DFT results

| Compound | Space group | Theory | Volume per atom [Å3/atom] |
|---|---|---|---|
| orthorhombic LiNa2 | Cmcm | PBEsol | 30.9 |
| AgCuCdGeSe3S | P1 | HSE06 | 24.1 |
| monoclinic B2AsP | Cm | GFN1-xTB (tight binding) | 12.5 |
| trigonal Pd2SrRaO6 | P3m1 | PBEsol | 14.8 |